Calculated properties

1. sodium lutetium sulfide [#166]: r2SCAN+rVV10 ρ_calc 5.12 g/cm^3, formation energy with respect to competing phases -182 meV per atom, cohesive energy (E_coh) 5.09 eV/atom
2. LuCoSi [#189]: r²SCAN ρ_calc 8.94 g/cm^3, formation energy with respect to competing phases 87 meV per atom, cohesive energy (E_coh) 5.20 eV/atom, DOS at E_F 0.25 per eV per atom
3. LiMoCl4 [P2/m]: r2SCAN+rVV10 ρ_calc 3.15 g/cm^3, formation energy with respect to competing phases 21 meV per atom, cohesive energy (E_coh) 3.68 eV/atom
4. monoclinic germanium monoarsenide [#12]: rev-vdW-DF2 ρ_calc 5.17 g/cm^3, formation energy with respect to competing phases -10 meV per atom [lab value: density 5.37 g/cm³ (SiAs type, directly measured density)]
5. Hg2PtI6 [#2]: vdW-DF3-opt2 ρ_calc 6.91 g/cm^3, formation energy with respect to competing phases 35 meV per atom
6. Cr3TiS6 [#36]: r²SCAN ρ_calc 3.70 g/cm^3, formation energy with respect to competing phases 21 meV per atom, cohesive energy (E_coh) 4.46 eV/atom
7. Tb2Ir2CuAl [C2/m]: r²SCAN ρ_calc 12.49 g/cm^3, DOS at E_F 0.431 per eV per atom
8. YCu2O4 [I41/a]: r²SCAN ρ_calc 6.12 g/cm^3, formation energy with respect to competing phases -49 meV per atom, cohesive energy (E_coh) 5.23 eV/atom
9. Bi4FeS7 [#12]: r²SCAN ρ_calc 6.31 g/cm^3, formation energy with respect to competing phases 31 meV per atom
10. Ti(TeO3)2 [#143]: r2SCAN+rVV10 ρ_calc 5.37 g/cm^3, formation energy with respect to competing phases 55 meV per atom, cohesive energy (E_coh) 4.84 eV/atom
11. Lu5YO9 [#8]: r²SCAN ρ_calc 9.43 g/cm^3, formation energy with respect to competing phases 39 meV per atom, cohesive energy (E_coh) 7.24 eV/atom
12. calcite-type iron(III) borate: r2SCAN+U ρ_calc 4.23 g/cm^3, formation energy with respect to competing phases -20 meV per atom [lab value: density 4.28 g/cm³ (trigonal, 298 K, X-ray density)]